Computed values

[PBEsol on r2SCAN geometries] nickel monoaluminide (NiAl) in Pm-3m, Li impurity, chemical potentials bounded by the elemental phases or spontaneous vacancy formation, competing compounds not considered (remark: the same calculation in r2SCAN missed its lab check; this route is in doubt): equilibrium activation energy of diffusion by Ni vacancies, from its most stable site (Ni-rich) = 5.01 eV, equilibrium activation energy of diffusion by Al vacancies, from its most stable site (Ni-rich) = 2.96 eV, equilibrium activation energy of diffusion by Ni vacancies, from its most stable site (Al-rich) = 2.65 eV, equilibrium activation energy of diffusion by Al vacancies, from its most stable site (Al-rich) = 5.08 eV